Computed values

Q: What does PBEsol ΔSCF on r2SCAN+rVV10 geometries give for a C atom (in C2H6N; bonded to 3 H and N; C-N 1.42 Å) of reacted HfCp(NMe2)3 (split into C9H17HfN2 (on Al and N) and C2H6N (on Al)) on bare AlN(10-10) (coverage 0.59 per nm²) (remark: not checked against measurements; other products may be lower)?
A: The C 1s core-level shift relative to C bonded to 3 H and one N in gas-phase CpHf(NMe2)3 is -0.31 eV.

Task: estimate the HSE06 ΔSCF on r2SCAN+rVV10 geometries result for a C atom (bonded to 3 H and C; C-C 1.48 Å) of intact adsorbed acetylacetone (enol) on aminated monoclinic HfO2(001), with 3.8 bridging NH2 and 3.8 bridging OH per nm² (coverage 0.95 per nm²) (remark: not checked against measurements; the surface is metastable, as it has a lower form; at best metastable, as a reacted form is lower).
Answer: C 1s CLS (zero at C attached to 3 H and C in gas-phase acacH, with a heavy-atom bond length of 1.49 Å) -0.15 eV

Q: What does PBEsol ΔSCF on HSE06 geometries give for a C atom (bonded to 1 C at 1.66 Å and 3 Si at 1.91 to 1.94 Å; bonded to the added C; 6.4 Å into the 4H-SiC from the interface at the Si face (0001) of 4H-SiC) at C on Si's site (charge 0; 5.8 Å into the 4H-SiC from the interface at the Si face (0001) of 4H-SiC) in a stack of SiO2 on the basal planes of 4H-SiC (remark: atoms' shifts narrowly missed their lab check; one small model of the interface)?
A: The change in the same atom's C 1s binding energy on introducing the defect is 0.63 eV, the C 1s binding-energy shift excluding final-state screening, vs. the same atom with no defect is 0.74 eV and the C 1s ΔBE, final-state part (with defect minus without, same atom) is -0.11 eV.

Task: estimate the HSE06 ΔSCF on r2SCAN+rVV10 geometries result for a C atom (bonded to 3 H and C; one of 3 alike) of intact adsorbed NEt3 on hydroxylated monoclinic ZrO2(-111), with 4.5 bridging OH per nm² (coverage 0.75 per nm²) (remark: not checked against measurements).
Answer: core-level C 1s binding-energy shift (relative to C bonded to 3 H and C in gaseous NEt3) -0.34 eV

Q: What does PBEsol ΔSCF on r2SCAN+rVV10 geometries give for a C atom (bonded to H and 2 C, and to 2 Ru of the surface) of intact adsorbed ZrCp(NMe2)3 on pristine Ru(0001) (coverage 0.99 × 10¹⁴ cm⁻²) (remark: not checked against measurements; partly dissociated, with a bond stretched by over 18%)?
A: The core-level C 1s binding-energy shift (relative to C bonded to H, 2 C and Zr in gaseous ZrCp(NMe2)3, after adding the adsorbate-free surface's work function) is -0.22 eV.

Task: estimate the PBEsol ΔSCF on r2SCAN+rVV10 geometries result for a C atom (in C7H11NTi; bonded to 3 H and N; one of 2 alike) of the adsorbed product of the step O-H* + O-Ti(C5H5)(NMe2)2* → (O)2Ti(C5H5)(NMe2)* + HNMe2 (earlier: TiCp(NMe2)3 binds at O-H and loses NMe2 as HNMe2) on hydroxylated anatase TiO2(001), with 4.7 terminal OH per nm² (coverage 0.78 per nm²) (remark: not checked against measurements; the real surface's full reconstruction is left out; the product may have lower forms).
Answer: core-level C 1s binding-energy shift (relative to C bonded to 3 H and N in gaseous TiCp(NMe2)3) -0.11 eV

Task: estimate the r2SCAN ΔSCF on r2SCAN+rVV10 geometries result for a C atom (in C4H12GaN2; bonded to 3 H and N; C-N 1.47 Å; one of 2 alike) of the adsorbed product of the step O-H* + Ga(NMe2)3 → O-Ga(NMe2)2* + HNMe2 on hydroxylated wurtzite ZnO(0001) (5.6 bridging OH/nm²) (coverage 0.92 × 10¹⁴ cm⁻²) (remark: not checked against measurements; the slab has an unscreened polarization field; the product may have lower forms).
Answer: core-level C 1s binding-energy shift (relative to C bonded to 3 H and N in gaseous Ga(NMe2)3) -2.26 eV, initial-state part of the C 1s shift (relative to C bonded to 3 H and N in gaseous Ga(NMe2)3) -0.95 eV and final-state (screening) part of the C 1s shift (relative to C bonded to 3 H and N in gaseous Ga(NMe2)3) -1.31 eV

Q: What does r2SCAN ΔSCF give for a pair made of Mg incorporated on the Si sublattice and P incorporated on the Si sublattice in 4H-silicon carbide (4H polytype, charge -1, on the Si site with 4 C at 1.88 to 1.89 Å, atom: C with 1 P at 1.73 Å, 2 Si at 1.85 to 1.86 Å and 1 Mg at 2.11 Å, 1.7 Å from the defect) (remark: such values missed their lab check)?
A: The C 1s XPS chemical shift vs. the equivalent site in the defect-free crystal is -0.76 eV, the C 1s XPS chemical shift vs. the mean of all carbon sites in the defect-free crystal is -0.78 eV, the initial-state contribution to the C 1s core-level shift relative to the same site in the perfect crystal is -0.75 eV and the core-hole screening component of the carbon 1s XPS chemical shift vs. the same crystallographic site in the defect-free crystal is -0.01 eV.

Task: estimate the PBEsol ΔSCF on r2SCAN+rVV10 geometries result for a C atom (in C4H10Ga; bonded to 3 H and C; one of 2 alike) of the adsorbed product of the step O-H* + GaEt3 → O-GaEt2* + C2H6 on hydroxyl-terminated bixbyite In2O3(111) with 3.4 bridging OH groups per square nanometer (coverage 0.56 × 10¹⁴ cm⁻²) (remark: not checked against measurements; the product may have lower forms).
Answer: C 1s XPS chemical shift vs. C bonded to 3 H and one C in gaseous TEGa -1.58 eV

Q: What does r2SCAN ΔSCF on r2SCAN+rVV10 geometries give for a C atom (in C2H6Ga; bonded to 3 H and Ga; one of 2 alike) of reacted GaMe3 (split into C2H6ClGa (with Cl from the slab, on Cl) and CH3 (on Ge)) on dimerized (100) surface of Si0.5Ge0.5 with (2×1) periodicity and one chlorine atom adsorbed on each dimer atom (coverage 0.82 × 10¹⁴ cm⁻²) (remark: not checked against measurements; one random arrangement of the alloy; other products may be lower)?
A: The EB(C 1s) − EB(C 1s, C bonded to 3 H and Ga in gas-phase GaMe3) is -0.48 eV, the initial-state contribution to the C 1s core-level shift relative to C bonded to 3 H and Ga in gaseous GaMe3 is 1.04 eV and the ΔEFS(C 1s) vs. C(3 H, Ga) in GaMe3(g) is -1.52 eV.

Q: What does PBEsol ΔSCF on r2SCAN geometries give for Sn on C's site next to interstitial C in C (space group Fd-3m) (charge -2, atom: C with 3 C at 1.32 to 1.38 Å and 1 Sn at 2.46 Å, part of the defect) (remark: such values missed their lab check; one k-point can split like atoms by about 0.3 eV)?
A: The C 1s binding energy shift with respect to the pristine bulk is -7.01 eV.

Q: What does r2SCAN ΔSCF on r2SCAN+rVV10 geometries give for a C atom (bonded to 2 H, C and P) of intact adsorbed BuPO3H2 on pristine Cu(111) (coverage 0.67 × 10¹⁴ cm⁻²) (remark: not checked against measurements)?
A: The core-level C 1s binding-energy shift (relative to C bonded to 2 H, C and P in gaseous BuPO3H2, after adding the adsorbate-free surface's work function) is -0.88 eV, the initial-state part of the C 1s shift (relative to C bonded to 2 H, C and P in gaseous BuPO3H2, after adding the adsorbate-free surface's work function) is 0.94 eV and the final-state (screening) part of the C 1s shift (relative to C bonded to 2 H, C and P in gaseous BuPO3H2, after adding the adsorbate-free surface's work function) is -1.82 eV.

Task: estimate the r2SCAN ΔSCF on r2SCAN+rVV10 geometries result for a C atom (in C6H18N3Ti; bonded to 3 H and N; one of 6 alike) of the adsorbed product of the step Ti(NMe2)4 → Ti(NMe2)3* + NMe2* on bare InP (110) substrate (coverage 0.68 × 10¹⁴ cm⁻²) (remark: not checked against measurements; the product may have lower forms).
Answer: core-level C 1s binding-energy shift relative to C bonded to 3 H and N in gaseous Ti(NMe2)4, a mean over 8 such atoms -0.11 eV, initial-state part of the C 1s shift (relative to C bonded to 3 H and N in gaseous Ti(NMe2)4, a mean over 8 such atoms) 1.37 eV and final-state (screening) part of the C 1s shift (relative to C bonded to 3 H and N in gaseous Ti(NMe2)4, a mean over 8 such atoms) -1.48 eV

Q: What does r2SCAN ΔSCF on r2SCAN+rVV10 geometries give for a C atom (bonded to 3 H and N; one of 2 alike) of intact adsorbed SiMe3(NMe2) on bare a-Al2O3 (coverage 0.90 × 10¹⁴ cm⁻²) (remark: not checked against measurements; one small patch, and a learned potential made the glass; at best metastable, as a reacted form is lower)?
A: The C 1s binding energy shift vs. C bound to 3 H and N in gas-phase DMATMS is 0.61 eV, the C 1s XPS binding energy shift due to initial-state effects, relative to C attached to 3 H and N in N-(trimethylsilyl)dimethylamine (TMSDMA) vapor is 1.51 eV and the C 1s binding energy shift due to final-state screening (reference: carbon attached to 3 H and one N in an isolated SiMe3(NMe2) molecule) is -0.90 eV.

Task: estimate the PBEsol ΔSCF on r2SCAN+rVV10 geometries result for a C atom (bonded to N and 3 C) of intact adsorbed Ta(NtBu)(NEt2)3 on clean NiSi(010) (Pnma setting, b the shortest axis) (coverage 0.44 × 10¹⁴ cm⁻²) (remark: not checked against measurements; the thin slab distorts; the surface is metastable, as it has a lower form; the hole is probably overscreened in this small cell; a charge-transfer final state, so the main line may lie higher).
Answer: core-level C 1s binding-energy shift (relative to C bonded to N and 3 C in gaseous Ta(NtBu)(NEt2)3, after adding the adsorbate-free surface's work function) 0.49 eV

Q: What does r2SCAN ΔSCF on r2SCAN+rVV10 geometries give for a C atom (bonded to 3 H and C; one of 3 alike) of intact adsorbed tBuCOOH on pristine Mo(110) (coverage 0.89 × 10¹⁴ cm⁻²) (remark: not checked against measurements)?
A: The core-level C 1s binding-energy shift (relative to C bonded to 3 H and C in gaseous tBuCOOH, a mean over 3 such atoms, after adding the adsorbate-free surface's work function) is -1.44 eV, the initial-state part of the C 1s shift (relative to C bonded to 3 H and C in gaseous tBuCOOH, a mean over 3 such atoms, after adding the adsorbate-free surface's work function) is 0.74 eV and the final-state (screening) part of the C 1s shift (relative to C bonded to 3 H and C in gaseous tBuCOOH, a mean over 3 such atoms, after adding the adsorbate-free surface's work function) is -2.18 eV.

Task: estimate the r2SCAN ΔSCF on r2SCAN+rVV10 geometries result for a C atom (in C2H6GaO; bonded to 2 H, C and Ga) of the adsorbed product of the step O-GaEt2* + H2O → O-GaEt(OH)* + C2H6 (earlier: GaEt3 binds at O-H and loses Et as C2H6) on hydroxylated rutile SnO2(110) with 4.7 terminal and 4.7 bridging OH per nm² (coverage 0.78 × 10¹⁴ cm⁻²) (remark: not checked against measurements; the product may have lower forms).
Answer: C 1s CLS relative to C bonded to 2 H, C and Ga in gas-phase TEGa -0.20 eV, initial-state C 1s CLS relative to C bonded to 2 H, C and Ga in gas-phase TEGa 0.69 eV and final-state (screening) part of the C 1s shift (relative to C bonded to 2 H, C and Ga in gaseous GaEt3) -0.89 eV

Q: What does r2SCAN ΔSCF on r2SCAN+rVV10 geometries give for a C atom (in C5H16NSi2; bonded to 3 H and Si; one of 5 alike) of reacted SiMe3(NHSiMe3) (split into C5H16NSi2 (on Ru) and CH3 (on Ru)) on bare RuAl (110) substrate (coverage 1.00 × 10¹⁴ cm⁻²) (remark: not checked against measurements; other products may be lower)?
A: The core-level C 1s binding-energy shift (relative to C bonded to 3 H and Si in gaseous SiMe3(NHSiMe3), after adding the adsorbate-free surface's work function) is -0.72 eV.

Task: estimate the PBEsol ΔSCF on r2SCAN+rVV10 geometries result for a C atom (in C8H20N3W; bonded to N and 3 C; one of 2 alike) of the adsorbed product of the step N-W(NtBu)2(NMe2)* + NH3 → N-W(NtBu)2(NH2)* + HNMe2 (earlier: W(NtBu)2(NMe2)2 binds at N-H and loses NMe2 as HNMe2) on β-Si3N4(0001) slab terminated by 6.0 NH2 and 6.0 NH per square nanometer of surface (coverage 0.67 × 10¹⁴ cm⁻²) (remark: not checked against measurements; the product may have lower forms).
Answer: core-level C 1s binding-energy shift (relative to C bonded to N and 3 C in gaseous W(NtBu)2(NMe2)2) -0.87 eV

Q: What does r2SCAN ΔSCF on r2SCAN+rVV10 geometries give for a C atom (in C2H6N; bonded to 3 H and N; one of 2 alike) of reacted ZrCp(NMe2)3 (split into C9H17N2Zr (on O and Zn) and C2H6N (on Ga)) on bare amorphous InGaZnO4 (coverage 0.86 per nm²) (remark: not checked against measurements; one small patch, and a learned potential made the glass; other products may be lower)?
A: The shift in C 1s binding energy from that of C bonded to 3 H and N in tris(dimethylamido)cyclopentadienylzirconium vapour is 0.28 eV.

Task: estimate the PBEsol ΔSCF on r2SCAN+rVV10 geometries result for a C atom (in C10H10Co2O4; bonded to O and Co, and to Ir of the surface) of reacted dicobalt hexacarbonyl tert-butylacetylene (split into C10H10Co2O4 (on Ir), CO (on Ir and O) and CO2 (with O from the slab, with no bond to the surface)) on (111) surface of iridium with 25% of its fcc hollows occupied by oxygen in a 2×2 superstructure (coverage 0.98 × 10¹⁴ cm⁻²) (remark: not checked against measurements; other products may be lower).
Answer: core-level C 1s binding-energy shift (relative to C bonded to O and Co in gaseous CCTBA, a mean over 6 such atoms, after adding the adsorbate-free surface's work function) -1.77 eV

Task: estimate the all-electron r2SCAN ΔSCF on r2SCAN+rVV10 geometries result for a C atom (bonded to 3 H and Si) of gaseous trichloro(methyl)silane (SiMeCl3) (isolated molecule).
Answer: C 1s core-level shift with respect to C bound to 4 H atoms in gaseous CH4 0.06 eV

Task: estimate the r2SCAN ΔSCF result for a pair made of C incorporated on the O sublattice and Ta incorporated on the Hf sublattice in ordered Hf0.5Zr0.5O2 (space group Pc, monoclinic) (polar orthorhombic phase, Hf and Zr in alternate (001) planes, charge +3, on the O site with 2 Hf at 2.04 to 2.13 Å and 1 Zr at 2.17 Å, atom: C with 2 O at 1.49 to 1.51 Å, 1 Ta at 2.04 Å and 1 Hf at 2.29 Å, part of the defect) (remark: such values missed their lab check).
Answer: C 1s core-level binding energy shift relative to substitutional C on the O site in charge state -2 5.97 eV, initial-state contribution to the C 1s core-level shift relative to substitutional C on the O site in charge state -2 5.28 eV and final-state component of the C 1s CLS (vs. C_O with q = -2) 0.69 eV

Task: estimate the r2SCAN ΔSCF on r2SCAN+rVV10 geometries result for a C atom (in C3H9O4Si; bonded to 3 H and Si) of the adsorbed product of the step O-SiMe2(OMe)* + O3 → O-SiMe(OMe)(OOOMe)* (earlier: SiMe2(OMe)2 binds at O-H and loses OMe as MeOH) on silanol-terminated SiO2 (α-cristobalite, (101) face) with 4.9 single ≡Si–OH sites per nm² (coverage 0.61 × 10¹⁴ cm⁻²) (remark: not checked against measurements; the product may have lower forms).
Answer: core-level C 1s binding-energy shift (relative to C bonded to 3 H and Si in gaseous SiMe2(OMe)2) 0.38 eV, initial-state part of the C 1s shift (relative to C bonded to 3 H and Si in gaseous SiMe2(OMe)2) 0.99 eV and final-state (screening) part of the C 1s shift (relative to C bonded to 3 H and Si in gaseous SiMe2(OMe)2) -0.61 eV